{"compound": "CsLiAgCl2I", "space_group": "P21", "method": "LDA", "average electron effective mass [m₀]": 0.38}